First-principles data

crystal & symmetry & system & functional & remark & result \\
\hline
CrMoRu$_{6}$ & P-6m2 & - & LDA & - & mean density of states in a window of roughly ±0.2 eV centred on E$_{F}$ 1.019 states/eV per atom \\
P$_{3}$RbZn$_{4}$ & R-3m & - & PBEsol & without LO-TO splitting & highest optical phonon frequency at Γ 331 cm^-1 \\
Mo3Re5 & P4/mmm & - & r2SCAN & - & calculated band-gap energy 0.0 eV \\
CrO$_{6}$Sr$_{2}$Ta & Fm-3m & ferromagnetic order & LDA+U & - & net magnetization 0.3 μ_B/atom \\